DFT results

We ran r2SCAN+rVV10 on monoclinic CeSrRb$_2$Br$_8$ in P2/m, #10 and found that its average Bader volume of Rb is 29.1 Å³, its average Bader volume of Sr is 20.4 Å³, its average Bader volume of Ce is 18.8 Å³ and its average Bader volume of Br is 43.9 Å³.